With LDA+U, we obtain for a sheet of CuAsO2 (P-1) (3 layers) a conduction-band effective mass of 0.89 m_0.

With r2SCAN meta-GGA, we obtain for AsCd<sub>2</sub>Ge<sub>2</sub>P<sub>3</sub> (C2) a conduction-band effective mass of 0.08 m_0.

Calculations on Mg2CdSe3 (Cc) with mBJ yield a conduction-band effective mass of 0.26 m_0.

With DFT (PBEsol), we obtain for Br<sub>2</sub>Cl<sub>4</sub>Fr<sub>2</sub>Po (I4/mmm) a conduction-band effective mass of 0.55 m_0.

With SOGGA, we obtain for sodium yttrium thallium chloride (NaYTl<sub>2</sub>Cl<sub>6</sub>) (R-3) a conduction-band effective mass of 0.68 m_0.

Calculations on Re2 S1 Se3 (No. 2) with optB88-vdW yield a conduction-band effective mass of 0.77 m_0.

With rev-vdW-DF2, we obtain for ordered Al<sub>1.5</sub>In<sub>0.5</sub>Se<sub>5</sub> (P1) a conduction-band effective mass of 0.40 m_0.

With TASK, we obtain for Po<sub>2</sub>SSeZn<sub>4</sub> (I-42m) a conduction-band effective mass of 0.12 m_0.

With r2SCAN+D3(BJ), we obtain for BrPoRh (C2/m) a conduction-band effective mass of 0.35 m_0.

With HISS+SOC, we obtain for gold copper gallium oxide (AuCuGa<sub>2</sub>O<sub>4</sub>) (P-6m2) a conduction-band effective mass of 0.50 m_0.

Calculations on barium thorium silver selenide (Ba<sub>2</sub>ThAg<sub>2</sub>Se<sub>5</sub>) (C2/m) with DFT (PBEsol) yield a conduction-band effective mass of 0.46 m_0.

With DFT-LDA, we obtain for CaSb2F12 (P-1) a conduction-band effective mass of 0.86 m_0.

Calculations on Ge5Si (C2/m) with DFT (PBEsol) (remark: doubtful: the gap is so narrow that the bands may be inverted) yield a conduction-band effective mass of 0.03 m_0.

Calculations on Br<sub>2</sub>CsF<sub>2</sub>Rb (I4mm) with r2SCAN meta-GGA yield a conduction-band effective mass of 1.40 m_0.

With revTPSS, we obtain for AsSSi (P-1) a conduction-band effective mass of 0.56 m_0.

With HSE06 hybrid DFT, we obtain for potassium thallium sulfide (KTlS) (P2<sub>1</sub>/m) (remark: doubtful) a conduction-band effective mass of 0.43 m_0.

Calculations on SrHN (Cmcm) with DFT (PBEsol) yield a conduction-band effective mass of 0.30 m_0.

With DFT (PBEsol), we obtain for tin lead oxide (Sn<sub>3</sub>PbO<sub>8</sub>) (Pm) a conduction-band effective mass of 0.14 m_0.

Calculations on GeN<sub>2</sub>Sr (P2<sub>1</sub>/c) with r2SCAN+SOC yield a conduction-band effective mass of 0.32 m_0.

With r2SCAN+D3(BJ), we obtain for As<sub>2</sub>OS<sub>2</sub> (C2/m) a conduction-band effective mass of 0.44 m_0.

With r2SCAN+rVV10, we obtain for F<sub>8</sub>Ge<sub>2</sub>Sn (C2/m) a conduction-band effective mass of 1.24 m_0.

Calculations on CdSSe<sub>2</sub>Zn<sub>2</sub> (I-4m2) with SCAN+rVV10 yield a conduction-band effective mass of 0.12 m_0.

With r2SCAN meta-GGA, we obtain for zinc cadmium mercury telluride (Zn<sub>3</sub>Cd<sub>2</sub>HgTe<sub>6</sub>) (Cm) a conduction-band effective mass of 0.09 m_0.

With TASK, we obtain for MgPb4S2Se3 (R3m) a conduction-band effective mass of 0.29 m_0.

Calculations on Cs2ZnSnTe4 (I-42m) with r2SCAN+SOC yield a conduction-band effective mass of 0.46 m_0.

Calculations on yttrium gallium iodide (YGaI<sub>4</sub>) (C2/m) with rVV10 (remark: doubtful) yield a conduction-band effective mass of 0.82 m_0.

Calculations on ordered Sr<sub>0.8</sub>Ca<sub>0.2</sub>O (I4/m) with r2SCAN meta-GGA (remark: doubtful) yield a conduction-band effective mass of 0.53 m_0.

Calculations on Ag<sub>2</sub>BeS<sub>2</sub>SnTe<sub>2</sub> (C2) with DFT (PBEsol) (remark: doubtful) yield a conduction-band effective mass of 0.08 m_0.

Calculations on Be<sub>2</sub>P<sub>4</sub>SiSn (I-4) with SCAN+rVV10 yield a conduction-band effective mass of 0.32 m_0.

Calculations on HfSeH2 (R-3m) with HSE12s+SOC yield a conduction-band effective mass of 0.46 m_0.

With r2SCAN meta-GGA, we obtain for thallium gallium oxide (TlGaO<sub>2</sub>) (Ima2) a conduction-band effective mass of 0.50 m_0.

Calculations on ordered Ba<sub>0.5</sub>Ca<sub>1.5</sub>Ge (Pmc2<sub>1</sub>) with HSE12+SOC yield a conduction-band effective mass of 0.21 m_0.